Q: What does DFT-r2SCAN give for CuP$_{4}$N$_{7}$ (Pmn2$_{1}$)?
A: The bulk modulus K is 137 GPa.

Task: estimate the DFT-r2SCAN result for ZrYB$_{4}$ (P6/mmm).
Answer: bulk modulus K 202 GPa

Q: What does DFT-r2SCAN give for BaZnGeO$_{4}$ (barium zinc germanate) (P6$_{3}$)?
A: The bulk modulus K is 77 GPa.

Q: What does r²SCAN+rVV10 give for BaYAuTe3 (Cmcm)?
A: The bulk modulus K is 43 GPa.

Q: What does DFT-r2SCAN give for K3SmSi2O7 (P63/mcm)?
A: The bulk modulus K is 90 GPa.

Task: estimate the DFT-r2SCAN result for CaO$_{2}$ (calcium peroxide) (C2/c).
Answer: bulk modulus K 99 GPa

Q: What does DFT-r2SCAN give for MgAg$_{2}$SiS$_{4}$ (I-4)?
A: The bulk modulus K is 63 GPa.

Task: estimate the DFT-r2SCAN result for Ta$_{4}$Ca$_{3}$O$_{12}$F$_{2}$ (R-3m).
Answer: bulk modulus K 144 GPa